At the r²SCAN level, TaRhSn (F-43m) shows a net magnetization of 0.00 Bohr magnetons per atom.
According to r²SCAN, CsRbZrF6 (R3) has a r2SCAN electronic dielectric constant of 1.91.
According to r2SCAN+U, monoclinic CoPdCl4 (P21/m) has a calculated band gap of 1.34 eV.
According to r2SCAN+rVV10 with independent particles and HSE06's gap, Cu3Hg2S2Cl3 (C2/m) (gap: HSE06, wavelength: 589, thickness: 500) has an IPA optical dielectric constant of 5.75.